DFT results

crystal  symmetry  method  remark  heat of formation [eV/atom]
Sn2CdPbSe4  Cccm, no. 66  LAK  doubtful: it includes the strain energy of another functional's geometry  -0.46
Pt2Zr2S6TeSe  Cm, no. 8  r2SCAN+D3(BJ)  -  -1.14
Zr4Pd3PtIn8  I4/mmm  PET-OMat-S (machine-learned potential)  -  -0.43
TiNb2Mo3  P4/mmm  r2SCAN+SOC  doubtful: it includes the strain energy of another functional's geometry  -0.09